Calculated properties

We ran optB86b-vdW+U on chalcopyrite CuAlTe2 (-0.8% biaxial strain parallel to (001)) and found that its energy relative to the unstrained structure is 0.688 meV/atom and its average in-plane normal stress (+ tensile, − compressive) is -0.503 GPa. We ran MS0 on Mg2SiO4 (Cmc21) (-1.2% biaxial strain parallel to (001)) and found that its energy relative to the unstrained structure is 3.461 meV/atom and its average in-plane normal stress (+ tensile, − compressive) is -4.995 GPa. When tetragonal zircon BiVO4 (I41/amd) (+2.25% biaxial strain in the (001) plane, other dimensions held) is calculated with PBEsol, the energy relative to the unstrained structure is 9.820 meV/atom and the average in-plane normal stress (+ tensile, − compressive) is 4.533 GPa. We ran r²SCAN on GaScIn2N4 (Cm) (-2% biaxial strain in the (100) plane) and found that its energy relative to the unstrained structure is 13.53 meV/atom and its average in-plane normal stress (+ tensile, − compressive) is -9.714 GPa. We ran r²SCAN on LaTaO4 (I41/a) (+3.6% biaxial strain parallel to (001)) and found that its energy relative to the unstrained structure is 26.22 meV/atom and its average in-plane normal stress (+ tensile, − compressive) is 7.607 GPa. When CdZnGeSe4 (I-4) (ε_[100] = +1.2%, uniaxial) is calculated with r²SCAN, the energy relative to the unstrained structure is 0.342 meV/atom and the uniaxial tensile stress (negative in compression) is 0.363 GPa. We ran PET-MAD-S 1.6 (machine-learned potential) on rhombohedral perovskite LaAlO3 (strained +1.5% in shear between [1-100] and [11-20]) and found that its energy relative to the unstrained structure is 0.947 meV/atom and its τ is 1.935 GPa. When InAlP2 (P3m1) (+1.5% biaxial strain in the (0001) plane) is calculated with r²SCAN, the energy relative to the unstrained structure is 5.368 meV/atom and the average in-plane normal stress (+ tensile, − compressive) is 2.460 GPa.